Computed values

When a thin (111)-oriented layer of BNi6Y2 (thickness: approx. 9 Å, indexing: ordered cell, substitution: La for outermost Y) is calculated with DFT-r2SCAN, the density of states within about 0.2 eV of the Fermi level is 0.547 states/eV per atom. We ran DFT-r2SCAN on Al2CY6(111) surface (space group Fm-3m, No. 225) (d_slab = 16.6 Å) and found that its density of states within about 0.2 eV of the Fermi level is 0.635 states/eV per atom. When HfMgZnZr(110) surface (space group P4mm, No. 99) (d_slab = 6.5 Å) is calculated with EV93, the density of states within about 0.2 eV of the Fermi level is 1.085 states/eV per atom. We ran DFT-PBEsol on GaNi3Pt4(100) surface (space group I4/mmm, No. 139) (d_slab = 7.7 Å) and found that its density of states within about 0.2 eV of the Fermi level is 1.366 states/eV per atom, its spin polarisation near the Fermi level is -38.36 % and its largest spin moment on one atom is 0.674 μB.